## (2×1) O overlayer of 0.5 ML coverage on Mo(110), O in threefold hollows, recoil ejection of Mo from the surface, kick along the outward normal to the Mo atom, which has 10 Mo-Mo and 2 Mo-O bonds to the surface and lies 1.12 Å below the highest atom, 1.12 nm² cell at 0 K, one trajectory after a recoil of 11.75 eV
r2SCAN molecular dynamics results
Mo height change z(104.78 fs) − z(0): 3.51 Å
Mo height change z(131.78 fs) − z(0): 4.01 Å
Mo height change z(164.77 fs) − z(0): 4.51 Å
Mo height change z(203.77 fs) − z(0): 5.01 Å